Calculated properties

Compound  Space group  Theory  Remark  Result
ZrTaTiSi6  P2  PBEsol  -  lowest optical phonon at the zone centre (negative if imaginary) 113.0 cm⁻¹; electron-phonon coupling constant λ 0.249; electrons' mean free path at 300 K 14.36 nm
BaAg₂SiS₃Se  P1, no. 1  HISS  doubtful; without LO-TO splitting  highest zone-center phonon frequency 540 cm-1
CsK₄CuO₂S  P4/mmm, no. 123  MACE-MPA-0 (machine-learned potential)  -  lowest optical phonon at the zone centre (negative if imaginary) 26.36 cm⁻¹
Ba2Pt3  R-3m  HSE06  -  formation energy -0.77 eV/atom